DFT results

compound; symmetry; theory; remark; ω_max(Γ) [cm⁻¹]
BaCaV2O7; Pnma; r²SCAN; without LO-TO splitting; 988
Mn3GaVSe8; R3m; r²SCAN; without LO-TO splitting; 269